First-principles data

| crystal | symmetry | system | functional | remark | result |
|---|---|---|---|---|---|
| GaIr2Sc | Fm-3m | - | HSE06 | - | volume 14.9 Å³/atom |
| NaLi2YSb2 | P-3m1 | - | HSE06 | - | calculated band gap 0.33 eV |
| SnBi2Se2Te2 | R3m | - | r2SCAN+rVV10 | - | volume 31.3 Å³/atom |
| AlSb3Zr2 | P-4m2 | - | PBEsol | - | lowest optical phonon at the zone centre (negative if imaginary) 86.82 cm⁻¹; resistivity from phonons at 300 K (in the basal plane) 20.33 μΩ cm; resistivity from phonons at 300 K (along c) 136.5 μΩ cm; electron-phonon coupling constant λ 0.324; electrons' mean free path at 300 K 8.659 nm |
| Al2GaInN3P | Pm | - | r2SCAN | - | energy of formation -0.56 eV/atom |
| PtRhY | Imma | with the lattice vectors of LaRhPt | r2SCAN | - | calculated band gap 0.00 eV |
| Cl3CsIn | Fm-3m | - | PBEsol | - | energy of formation -1.50 eV/atom |
| Ga2NiS4 | C2/m | -4.5% strain applied along the [010] axis | PBE0 | - | largest spin moment on one atom 1.545 μB |
| Sr2AuAs | Fm-3m | - | r2SCAN | - | lattice constant a 7.616 Å; density 6.724 g/cm³; mean distance to the nearest neighbour 3.298 Å; shortest distance from Au to another atom 3.298 Å |
| AsB4P3 | Cm | - | r2SCAN | - | density 3.611 g/cm³; mean distance to the nearest neighbour 1.969 Å; lattice constant a 12.10 Å; lattice constant b 3.232 Å; lattice constant c 5.600 Å; β of the conventional cell 117.5 ° |
| AlS4W | P21/c | - | PBEsol | - | density 5.296 g/cm³; mean distance to the nearest neighbour 2.353 Å; lattice constant a 6.821 Å; lattice constant b 5.182 Å; lattice constant c 6.845 Å; β of the conventional cell 118.5 ° |
| RuCoPbO6 | P312 | - | HSE06 | doubtful; without LO-TO splitting | top optical phonon 733 cm-1 |